formula, case, functional, remark, "Ir 4f7/2 binding energy (referenced to the Fermi level, calibrated to one measured line) [eV]", Ir 4f7/2 chemical shift referenced to the substrate's own Ir 4f7/2 line [eV]
bare Ir(111), "surface Ir atom (bonded to 9 Ir, and to Cl and Nb of the adsorbate; 0.1 Å above the adsorbate-free surface's top heavy atom; one of 2 alike) beside intact adsorbed NbCl5, coverage 0.98 per nm²", PBEsol ΔSCF on r²SCAN+rVV10 geometries, "its lab check passed, but had no case like this", 60.57, -0.24